DFT results

r2SCAN, of the electrons alone, at long wavelengths predicts that GeAs2Te4 (R-3m) has a RI of 8.140 and an optical anisotropy Δn of 1.893.
r2SCAN+U predicts that Magnéli phase V5O9 has a net magnetization of 0.50 μ_B/atom.
the learned potential PET-MAD, at its own relaxed structure and not DFT's predicts that ZrMgRbF7 (P2_1/m) has a relaxed volume (MLIP only) of 13.56 Å3/atom, a MLIP formation energy of the MLIP-relaxed structure of -3.803 eV/atom and an energy above the convex hull after relaxation with a machine-learned potential alone of 52 meV per atom.
r2SCAN meta-GGA gives Be2PF (R-3m) a net magnetization of 0.00 μ_B/atom.